tetragonal CrMnPt6 (P4/mmm, no. 123) by LAK -> net magnetization 1.05 Bohr magnetons per atom